Compound	Space group	System	expt.	Method	Computed energy band gap [eV]
PtSc6S2	No. 189	-	-	HSE06	0.00
Ti2TaHfSe8	No. 12	-	-	r2SCAN+D3(BJ)	0.00
Ni4Zr3Si2	No. 189	(10-10) slab, 21.8 Å thin film	-	HSE06	0.00
Ta6Ru5Rh	-	(100) film, about 12 Å thick ({110} on the underlying tetragonal axes)	-	PBEsol	0.00
BaPdNiZn	R3m	(11-20) surface, 8.6 Å film	-	PBEsol	0.00
VMoSe4	No. 51	-	-	HSE06+D3(BJ)	0.00
Al2Pt3Sc	No. 194	(10-10) slab, 3.7 Å thin film	-	PBEsol	0.00
CdCu2SiS2Se2	No. 42	-	-	HSE06	1.89
SbAsO3	No. 14	free-standing 2D crystal, 3 monolayers	-	HSE06+D3	4.77
FeMg2BaH8	No. 164	(10-10) slab, 11.7 Å thin film	-	HISS	4.43
Al2Te3	No. 109	-	Al2Te3 (phase not stated): band gap = 2.4 eV	PBE0	3.09
NbV2	P63/mmc	(10-10) surface, 13.1 Å film	-	PBEsol	0.00
Ge2Sn4S4TeSe	No. 8	-	-	PBEsol	0.77
Zn2MgRb2Se4	No. 12	-	-	HSE06	2.91
CuMgAs	No. 186	-	-	HSE06	0.34
Ta4NbC5	I4/m	(001) surface, 4.4 Å film	-	HSE12s	0.00